According to RPA on r2SCAN's orbitals, an extra Ag atom in organosilicate glass (SiCOH) with CH2 as a quarter of its bridges (charge +1, mean over cells) (remark: not checked against measurements; the glass is a bond-switching model; from 1 of 3 cells) has a r2SCAN-referenced change in the barrier to diffuse 10 Å away from the lowest site of 0.03 eV.